Simulation summary

Task: estimate the r2SCAN meta-GGA result for the (100) surface of CsHSO4 (space group P21/c) (ending in O over H).
Answer: filled surface states above valence top 0.22 eV and tensile surface stress averaged over directions 0.2 N/m

Task: estimate the r2SCAN meta-GGA result for the (001) surface of orthorhombic CaTiO3 (space group Pnma) (ending in 2 O over O).
Answer: filled surface states above valence top 0.12 eV and tensile surface stress averaged over directions 1.5 N/m

Q: What does r2SCAN meta-GGA give for Wadsley–Roth Nb9VO25 (100) (top layer half a plane of O, then NbO2)?
A: The filled surface states above valence top is 0.12 eV and the tensile surface stress averaged over directions is 2.6 N/m.

Q: What does r2SCAN+U give for the (010) surface of Ca2CoTeO6 (space group P21/c) (ending in O over O)?
A: The filled surface states above valence top is 0.13 eV and the tensile surface stress averaged over directions is 0.0 N/m.

Task: estimate the r2SCAN meta-GGA result for Ce3Si2S8Br (20-1) (space group #15) (top layer S, then S, S and S).
Answer: filled surface states above valence top 0.20 eV, empty surface states below conduction bottom 0.19 eV and tensile surface stress averaged over directions 0.8 N/m

Q: What does r2SCAN meta-GGA give for strontium trisulfide (101) (space group #113) (top layer S, then Sr)?
A: The filled surface states above valence top is 0.15 eV and the tensile surface stress averaged over directions is 0.5 N/m.

Task: estimate the r2SCAN meta-GGA result for the (10-1) surface of PdAu2F8 (space group P21/c) (ending in F over AuF2 (out of AuF3), F (out of AuF3) and Pd).
Answer: filled surface states above valence top 0.32 eV, empty surface states below conduction bottom 0.36 eV and tensile surface stress averaged over directions 0.2 N/m

Q: What does r2SCAN meta-GGA give for BaLaMgRuO6 (100) (space group #82) (top layer half a plane of O, then half a plane of O and BaLaMgRuO2)?
A: The filled surface states above valence top is 0.63 eV and the tensile surface stress averaged over directions is 0.2 N/m.

Q: What does r2SCAN+U give for the (10-14) surface of rhombohedral La2NiMnO6 (space group R-3) (ending in 2 O over La2NiMnO2)?
A: The filled surface states above valence top is 0.11 eV, the empty surface states below conduction bottom is 0.37 eV and the tensile surface stress averaged over directions is 1.1 N/m.

Task: estimate the r2SCAN meta-GGA result for the (001) surface of K2H7P3O9 (space group P-1) (ending in KO2 over K).
Answer: filled surface states above valence top 0.46 eV and tensile surface stress averaged over directions 0.3 N/m

Task: estimate the r2SCAN+U result for nickel chromate (011) (space group #63) (top layer 4 O, then Cr).
Answer: filled surface states above valence top 0.46 eV and tensile surface stress averaged over directions 0.3 N/m

Task: estimate the r2SCAN meta-GGA result for SrTa4O11 (11-20) (space group #182) (top layer 2 O, then half a plane of O, 2 Ta, TaO2 and 2 O).
Answer: filled surface states above valence top 0.93 eV and tensile surface stress averaged over directions 3.9 N/m

Q: What does r2SCAN meta-GGA give for zinc titanium nitride (110) (space group #122) (top layer ZnTiN2, then ZnTiN2)?
A: The filled surface states above valence top is 0.15 eV and the tensile surface stress averaged over directions is 0.7 N/m.

Q: What does r2SCAN meta-GGA give for Sr2Sc2(B2O5)(BO3)2 (01-1) (space group #2) (top layer Sr, then O)?
A: The filled surface states above valence top is 0.23 eV, the empty surface states below conduction bottom is 0.21 eV and the tensile surface stress averaged over directions is 0.0 N/m.

Q: What does r2SCAN meta-GGA give for strontium dialuminate (210) (space group #31) (top layer O, then Al)?
A: The filled surface states above valence top is 2.54 eV and the tensile surface stress averaged over directions is -0.7 N/m.

Task: estimate the r2SCAN meta-GGA result for the (11-20) surface of BaCN2 (space group R-3c) (ending in 2 N over Ba2C2).
Answer: filled surface states above valence top 0.15 eV and tensile surface stress averaged over directions 0.3 N/m

Task: estimate the r2SCAN meta-GGA result for lithium metaarsenate (110) (space group #15) (top layer O (out of AsO2), then AsO (out of AsO2) and O).
Answer: filled surface states above valence top 1.10 eV and tensile surface stress averaged over directions 0.3 N/m

Q: What does r2SCAN meta-GGA give for tysonite lanthanum trifluoride (0001) (space group #165) (top layer 3 F, then F)?
A: The filled surface states above valence top is 0.21 eV and the tensile surface stress averaged over directions is 1.5 N/m.

Q: What does r2SCAN meta-GGA give for Sc2GeO5 (110) (space group #15) (top layer O, then 2 O)?
A: The filled surface states above valence top is 0.41 eV, the empty surface states below conduction bottom is 0.46 eV and the tensile surface stress averaged over directions is 0.0 N/m.

Task: estimate the r2SCAN+U result for the (100) surface of Zn2VO(PO4)2 (space group I4cm) (ending in half a plane of VO over O).
Answer: filled surface states above valence top 0.32 eV and tensile surface stress averaged over directions 1.3 N/m

Q: What does r2SCAN+rVV10 give for the (111) surface of Cs2PtCl4 (space group P4/mmm) (ending in Cl over Cs2PtCl2)?
A: The filled surface states above valence top is 0.25 eV and the tensile surface stress averaged over directions is 0.1 N/m.

Task: estimate the r2SCAN meta-GGA result for paralstonite Ba0.5Ca0.5CO3 (10-10) (top layer O, then O and Ca).
Answer: filled surface states above valence top 0.47 eV and tensile surface stress averaged over directions -0.7 N/m

Q: What does r2SCAN meta-GGA give for TaVO5 (11-2) (space group #14) (top layer 2 O, then half a plane of O and 2 V)?
A: The filled surface states above valence top is 1.14 eV and the tensile surface stress averaged over directions is 0.8 N/m.

Task: estimate the r2SCAN+U result for Fe2BP3O12 (10-11) (space group #176) (top layer O (out of FePO2), then O, FePO (out of FePO2) and O).
Answer: filled surface states above valence top 0.30 eV, empty surface states below conduction bottom 0.68 eV and tensile surface stress averaged over directions 1.1 N/m

Task: estimate the r2SCAN+rVV10 result for YAgTeS (10-11) (space group #166) (top layer Te, then Ag).
Answer: filled surface states above valence top 0.12 eV and tensile surface stress averaged over directions 1.0 N/m

Task: estimate the r2SCAN meta-GGA result for the (201) surface of Mg2PdO4 (space group Cmmm) (ending in O over Mg2PdO2).
Answer: filled surface states above valence top 0.25 eV, empty surface states below conduction bottom 0.65 eV and tensile surface stress averaged over directions 1.5 N/m

Task: estimate the r2SCAN meta-GGA result for thortveitite-type indium disilicate (110) (top layer 2 O, then In).
Answer: filled surface states above valence top 0.28 eV, empty surface states below conduction bottom 0.35 eV and tensile surface stress averaged over directions 3.5 N/m

Task: estimate the r2SCAN meta-GGA result for gadolinium cuprate (111) (space group #64) (top layer half a plane of O, then 2 Gd).
Answer: filled surface states above valence top 0.41 eV and tensile surface stress averaged over directions 0.8 N/m

Q: What does r2SCAN meta-GGA give for the (201) facet of cesium tetrafluoroantimonate(III) (space group #55) (top layer half a plane of F, then F)?
A: The filled surface states above valence top is 0.14 eV, the empty surface states below conduction bottom is 0.58 eV and the tensile surface stress averaged over directions is 0.1 N/m.

Q: What does r2SCAN meta-GGA give for Ti(AsO4)F (101) (space group #15) (top layer 0.5 F (out of TiAsF), then O, O, TiAsF0.5 (out of TiAsF) and O)?
A: The filled surface states above valence top is 1.22 eV and the tensile surface stress averaged over directions is 1.3 N/m.

Q: What does r2SCAN meta-GGA give for the (010) surface of IrSbS (space group Pca21) (ending in S over Ir)?
A: The filled surface states above valence top is 0.36 eV and the tensile surface stress averaged over directions is -0.3 N/m.

Task: estimate the r2SCAN meta-GGA result for double perovskite calcium magnesium tungstate (010) (top layer O, then O).
Answer: filled surface states above valence top 0.69 eV and tensile surface stress averaged over directions 0.1 N/m